With HSE06 on r²SCAN geometries, we obtain for Ti-doped 4H-SiC (P6₃mc, 1.3×10²¹ cm⁻³, 2.78% of C sites substituted) (neutral dopant in a periodic supercell, quasi-cubic site with 4 Si neighbors, undoped r2SCAN lattice parameters, C_s site symmetry, without SOC) (remark: not checked against measurements) a theoretical band centre of the second-lowest impurity band in the band gap above the VBM of 1.37 eV, a theoretical bottom of the second impurity band from the bottom of the gap, referenced to the valence band maximum of 1.31 eV, a theoretical highest energy of the second in-gap impurity band from the bottom above the top of the valence band of 1.49 eV, a band filling of the second-lowest impurity band inside the gap of 100 %, a Ti character of the second-lowest impurity band in the band gap of 46 % and a share of the second-lowest impurity band in the gap residing on Ti's neighboring atoms of 22 %.
Calculations on a Ga atom (bonded to 4 O at 1.82 to 1.88 Å) (the highest in coupling of 3 such) in amorphous GaZnO_x (Ga/Zn = 1/1) (defect-free, melt-quenched sample 5) with DFT-r2SCAN (remark: such values missed their lab check; a learned potential made the glass) yield a nuclear quadrupole coupling constant C_Q of ⁷¹Ga of 9.4 MHz and a quadrupole asymmetry parameter η of 0.76.